a single fluorine adatom on a bare TaC(100) surface was studied in RPBE (remark: not checked against measurements), where its adsorption energy referenced to the isolated gas-phase atom (negative if bound) equals -5.087 eV.

a single Sn adatom on Si(100)-(2×1):H (1 H per Si dimer atom) was studied in r2SCAN+rVV10 (remark: this method missed its lab check on metal adatoms), where its adsorption energy referenced to the isolated gas-phase atom (negative if bound) equals -2.167 eV.

Within RPBE, an isolated W adatom on Cu(111) covered with 0.25 ML of N (remark: the same calculation in r2SCAN+rVV10 missed its lab check on metal adatoms; the adatom is metastable, as it's lower once it enters or rearranges the surface; the added element's arrangement is assumed) is found to have an adsorption energy referenced to the isolated gas-phase atom (negative if bound) of -9.603 eV.

a single W adatom on 3% biaxially tensile-strained Ag(111) was studied in RPBE (remark: the same calculation in r2SCAN+rVV10 missed its lab check on metal adatoms), where its adsorption energy referenced to the isolated gas-phase atom (negative if bound) equals -1.915 eV.